Simulation summary

At the PBE level, PdNiSi2 (P21) (+1% biaxial strain in the (010) plane, other dimensions held) shows a density of states within about 0.2 eV of the Fermi level of 0.339 states/eV per atom, an energy relative to the unstrained cell of 2.616 meV/atom and a mean in-plane stress, positive in tension of 3.115 GPa.
At the PBEsol level, WMoC2 (P63/mmc) (-1.5% biaxial strain in the (0001) plane) shows a density of states within about 0.2 eV of the Fermi level of 0.266 states/eV per atom, an energy relative to the unstrained cell of 12.21 meV/atom and a mean in-plane stress, positive in tension of -12.91 GPa.
According to LDA, AgGdGe (P6̄2m) (biaxial ε_∥ = +0.8%, (0001) plane) has a density of states within about 0.2 eV of the Fermi level of 0.185 states/eV per atom, a spin polarisation near the Fermi level of -17.10 % and a largest spin moment on one atom of 6.934 μB.
At the PBE level, RuMnAs (P6̄2m) (at 3 gigapascals) shows a density of states within about 0.2 eV of the Fermi level of 0.424 states/eV per atom, a spin polarisation near the Fermi level of -38.40 % and a largest spin moment on one atom of 3.978 μB.
At the LDA level, rock-salt lanthanum monoselenide shows a density of states within about 0.2 eV of the Fermi level of 0.647 states/eV per atom and a mean Fermi velocity of 6.372 10⁵ m/s.
According to PBEsol, A15 IrTi₃ has a density of states within about 0.2 eV of the Fermi level of 1.345 states/eV per atom.
According to PBEsol, cubic perovskite NbBaO₃ (Pm3̄m) has a density of states within about 0.2 eV of the Fermi level of 0.253 states/eV per atom.
According to PBEsol, NbTa₂HfC₄ (Cmmm) (uniaxially strained by -3% along [100]) has a density of states within about 0.2 eV of the Fermi level of 0.319 states/eV per atom.